Simulation summary

We ran PBEsol on CdZnS2 [P3m1] and found that its structural energy difference relative to the R3m form is 0.89 meV per atom.

We ran PBEsol on Sr$_2$TiSnO$_6$ [P4/mmm] (+2.25% shear, axes [110] and [001]) and found that its CBM effective mass is 0.40 m₀.

We ran PBEsol on layered LiNiO2 [R-3m] and found that its D(E$_F$) is 0.556 states/eV per atom, its average band velocity magnitude at E$_F$ is 1.829 10⁵ m/s, its spin polarization near E$_F$ is 100 % and its highest spin moment of any atom is 0.736 μ_B.

We ran rev-vdW-DF2 on Re2SeTe3 [P3m1] and found that its theoretical density is 9.448 g/cm^3, its mean nearest-neighbour distance is 2.648 angstrom, its a-axis lattice constant is 3.585 angstrom, its unit-cell edge length c is 13.18 angstrom and its ⟨d$_{NN}$⟩ (Re site, 6-fold coordination) is 2.662 angstrom.